DFT results

RPBE ΔSCF on r2SCAN+rVV10 geometries predicts that a surface Pt atom (bonded to H and 9 Pt; 0.1 Å above the adsorbate-free surface's top heavy atom) beside the adsorbed product of the step OH* → O* + H* (earlier: OH is adsorbed alone) on clean (111) surface of platinum (surface concentration Γ = 0.94 nm⁻²) (remark: the program warned about the relaxation's electronic state; the product may have lower forms) has a Pt 4f7/2 binding energy (referenced to the Fermi level, calibrated to one measured line) of 71.52 eV and a ΔEB(Pt 4f7/2) relative to the substrate line of 0.46 eV.
r2SCAN ΔSCF on r2SCAN+rVV10 geometries gives a Pt atom (in C8H13Pt; bonded to 4 C, and to N and Ga of the surface) of reacted Pt(MeCp)Me3 (split into C8H13Pt (on Ga and N) and CH3 (on Ga)) on clean GaN(10-10) (surface concentration Γ = 1.01 nm⁻²) (remark: its lab check passed, but had no case like this; its calibration, in a metal, may not carry over; other products may be lower; less sure for a transition metal in a compound) a Pt 4f7/2 BE (vs. E_vac of the adsorbate-free surface, one-point calibration to experiment) of 78.01 eV.